DFT results

aqueous [Ru(NH2OH)(H2O)5]²⁺, octahedral, singlet, ligand bound by 1 amine N, protonated at O on N; ligand, in any protonation state: hydroxylamine
functional: ωB97M-V/SMD//B3LYP-D4 with no outer waters
Wiberg bond order from Ru to the ligand's amine N: 0.47
lowest Wiberg bond order from Ru to water: 0.24
highest Wiberg bond order from Ru to water: 0.30

[Ru(C2H7NO)(H2O)4]²⁺ in aqueous solution, octahedral, singlet, ligand bound by 1 alcohol OH and 1 amine N, protonated at coordinated alcohol O; ligand, in any protonation state: ethanolamine
functional: ωB97M-V/SMD//B3LYP-D4 with no outer waters
Wiberg bond order from Ru to the ligand's amine N: 0.45
Wiberg bond order from Ru to the ligand's alcohol OH: 0.30
lowest Wiberg bond order from Ru to water: 0.24
highest Wiberg bond order from Ru to water: 0.29